Computed values

According to r2SCAN-D4//ωB97X-D3(BJ), the polar dissociation of an isolated RhF2(OH) molecule to RhF(OH)⁺ and F⁻ by electron impact (remark: not checked against measurements) has a reaction threshold energy from thermochemistry at 0 K of 9.89 eV.
According to B2GP-PLYP-D3(BJ)//ωB97X-D3(BJ), the gas-phase ion-pair formation e⁻ + FeCp(CO)2 → FeCp(CO)⁻ + CO⁺ + e⁻ (remark: not checked against measurements; spin-contaminated) has a reaction threshold energy from thermochemistry at 0 K of 15.38 eV.
According to B2GP-PLYP-D3(BJ)//ωB97X-D3(BJ), the gas-phase dissociative ionization e⁻ + FeCl(CO)2 → FeCl(CO) + CO⁺ + 2 e⁻ (remark: not checked against measurements; a ground state's spin is unsure; spin-contaminated) has a reaction threshold energy from thermochemistry at 0 K of 14.98 eV.
According to r2SCAN-D4//ωB97X-D3(BJ), the gas-phase dissociative ionization e⁻ + SnCl4(thf) → SnCl3(thf) + Cl⁺ + 2 e⁻ (thf: tetrahydrofuran) (remark: not checked against measurements) has a reaction threshold energy from thermochemistry at 0 K of 16.39 eV.
At the ωB97M-V//ωB97X-D3(BJ) level, the gas-phase ion-pair formation e⁻ + CF3CF=CH2 → CF3⁻ + CH2=CF⁺ + e⁻ (parent molecule: 2,3,3,3-tetrafluoropropene) (remark: not checked against measurements) shows a reaction threshold energy from thermochemistry at 0 K of 11.46 eV.
According to CCSD(T)//ωB97X-D3(BJ), e + TeHCl → H + TeCl+ + 2e (dissociative ionization, gas phase) (remark: not checked against measurements) has a reaction threshold energy from thermochemistry at 0 K of 11.42 eV.
At the r2SCAN-D4//ωB97X-D3(BJ) level, the gas-phase ion-pair formation e⁻ + Hf(NHMe)(OMe)3 → Hf(OMe)3⁺ + NHMe⁻ + e⁻ (remark: not checked against measurements) shows a reaction threshold energy from thermochemistry at 0 K of 9.65 eV.
At the PBE0-D3(BJ)//ωB97X-D3(BJ) level, the gas-phase dissociative electron attachment e⁻ + Ga(OEt) → Ga⁻ + OEt (remark: not checked against measurements; an atom's spin-orbit lowering may be too small; a structure keeps a stray imaginary mode) shows a reaction threshold energy from thermochemistry at 0 K of 3.54 eV.
According to B2GP-PLYP-D3(BJ)//ωB97X-D3(BJ), the dissociative (e,2e) ionization of gas-phase Ir(CO)(PF3) to PF3⁺ and neutral Ir(CO) (remark: not checked against measurements) has a reaction threshold energy from thermochemistry at 0 K of 13.18 eV.
At the r2SCAN-D4//ωB97X-D3(BJ) level, the gas-phase dissociative electron attachment e⁻ + Hf(EtCp)(NMe2) → Hf(EtCp) + NMe2⁻ (remark: not checked against measurements) shows a reaction threshold energy from thermochemistry at 0 K of 3.34 eV.
At the B2GP-PLYP-D3(BJ)//ωB97X-D3(BJ) level, the gas-phase dissociative ionization e⁻ + LiCl → Li⁺ + Cl + 2 e⁻ (remark: not checked against measurements) shows a reaction threshold energy from thermochemistry at 0 K of 10.16 eV.
At the CCSD(T)//ωB97X-D3(BJ) level, the gas-phase ion-pair formation e⁻ + CF3CO → CF3⁻ + CO⁺ + e⁻ (parent molecule: trifluoroacetyl radical) (remark: not checked against measurements) shows a reaction threshold energy from thermochemistry at 0 K of 12.44 eV.